Al2O6PbSn (space group P-3m1), on the lattice of PbAl2GeO6 by PBE+D3(BJ) => D(E) averaged from about 0.2 eV below to about 0.2 eV above EF 0.095 states/eV per atom